DFT results

Compound, Theory, Remark, Result
amorphous Al50Hf50 oxynitride with 18% N, r2SCAN with HSE06's shift, a learned potential made the glass, computed Tauc gap 4.37 eV; refractive index (633 nm) 2.023
a-Hf₀.₆₂La₀.₂₂Y₀.₁₆O₁.₈₁, r2SCAN with HSE06's shift, a learned potential made the glass, computed Tauc gap 5.49 eV; refractive index (633 nm) 2.067
a-Al₀.₈₉Zr₀.₁₁O₁.₅₅₅, r2SCAN+rVV10, a learned potential made the glass, density ρ 3.526 g cm⁻³; elastic modulus 165 GPa; mean cationic coordination number ⟨CN⟩ 4.80; bond length (mean) 1.855 angstrom; energy of formation ΔE_f -3.28 eV/atom
a-Hf₀.₇₇Al₀.₁₈Si₀.₀₅O₁.₉₁, DFT-r2SCAN, a learned potential made the glass, static dielectric constant 15.6
a-Hf₀.₆₅La₀.₃₅OxNy (N/(N+O) = 0.5), DFT-r2SCAN, a learned potential made the glass, static dielectric constant 25.2
amorphous Zn67Ge17Ga16 oxide, r2SCAN with HSE06's shift, a learned potential made the glass, refractive index (633 nm) 1.946
a-As₁₉Ge₆S₇₅, r2SCAN with HSE06's shift, "a learned potential made the glass; this method failed a lab check: Tauc gap, between like materials", computed Tauc gap 2.28 eV
a-Ti₀.₅₂Al₀.₄₈O₁.₇₆, DFT-r2SCAN, a learned potential made the glass, static dielectric constant 18.4
amorphous In88Zn12 oxide, r2SCAN+rVV10, a learned potential made the glass, density ρ 6.822 g cm⁻³; elastic modulus 108 GPa; mean cationic coordination number ⟨CN⟩ 5.50; bond length (mean) 2.148 angstrom; energy of formation ΔE_f -1.75 eV/atom
amorphous Si24As23Ge18Se35, r2SCAN with HSE06's shift, a learned potential made the glass, refractive index (1550 nm) 3.106
a-Ge₁₂Sb₁₈Te₇₀, r2SCAN with HSE06's shift, a learned potential made the glass, refractive index (1550 nm) 5.050
a-Si₀.₆₅Sr₀.₃₅O₁.₆₅, r2SCAN+rVV10, a learned potential made the glass, density ρ 3.221 g cm⁻³; elastic modulus 60.5 GPa; mean cationic coordination number ⟨CN⟩ 4.99; bond length (mean) 2.091 angstrom; energy of formation ΔE_f -3.13 eV/atom
a-La₀.₃₉Hf₀.₃₃Zr₀.₂₈OxNy (N/(N+O) = 0.43), DFT-r2SCAN, a learned potential made the glass, static dielectric constant 26.1
a-As₃₄S₆₆, r2SCAN+rVV10, a learned potential made the glass, density ρ 2.903 g cm⁻³; elastic modulus 12.4 GPa; mean coordination number 2.34; bond length (mean) 2.252 angstrom; energy of formation ΔE_f -0.0402 eV/atom
a-Si₀.₄₁Al₀.₃La₀.₂₉OxNy (N/(N+O) = 0.32), DFT-r2SCAN, a learned potential made the glass, static dielectric constant 13.3
amorphous B67Mg33 oxynitride with 42% N, r2SCAN with HSE06's shift, a learned potential made the glass, computed Tauc gap 5.08 eV; refractive index (633 nm) 1.722
a-Ge₁₃Sb₄₂Se₃₄Te₁₁, r2SCAN with HSE06's shift, a learned potential made the glass, refractive index (1550 nm) 4.510
a-Hf₀.₆Al₀.₁₆Zr₀.₁₆Ba₀.₀₈O₁.₈₄, r2SCAN+rVV10, a learned potential made the glass, density ρ 7.521 g cm⁻³; elastic modulus 130 GPa; mean cationic coordination number ⟨CN⟩ 6.25; bond length (mean) 2.154 angstrom; energy of formation ΔE_f -3.62 eV/atom
a-Ag₁₅As₃₁Se₅₄, r2SCAN with HSE06's shift, a learned potential made the glass, refractive index (1550 nm) 3.250
amorphous As42Ge18Te40, r2SCAN+D3, a learned potential made the glass, per-atom formation energy 0.0963 eV/atom
a-Zn₀.₄₂Sn₀.₃₁Ga₀.₂₂In₀.₀₅O₁.₄₄₅, r2SCAN+rVV10, a learned potential made the glass, density ρ 6.053 g cm⁻³; elastic modulus 114 GPa; mean cationic coordination number ⟨CN⟩ 4.95; bond length (mean) 2.011 angstrom; energy of formation ΔE_f -1.74 eV/atom
a-Si₀.₇₄C₀.₁N₀.₀₉B₀.₀₇ (density 2.233 g/cm³), r2SCAN+rVV10, a learned potential made the glass, elastic modulus 122 GPa; bond length (mean) 2.177 angstrom; energy of formation ΔE_f 0.152 eV/atom; pressure (−Tr(σ)/3) -4.3 GPa
amorphous Hf50Zr42Ge8 oxide, r2SCAN with HSE06's shift, a learned potential made the glass, computed Tauc gap 5.21 eV; refractive index (633 nm) 2.108
amorphous In56Hf28Zn16 oxide, r2SCAN+rVV10, a learned potential made the glass, density ρ 7.525 g cm⁻³; elastic modulus 108 GPa; mean cationic coordination number ⟨CN⟩ 5.62; bond length (mean) 2.120 angstrom; energy of formation ΔE_f -2.37 eV/atom